| Formula | Space group | Functional | Theoretical smallest direct gap [eV] |
|---|---|---|---|
| Zn2HgSTe2 | No. 156 | r2SCAN0 | 1.438 |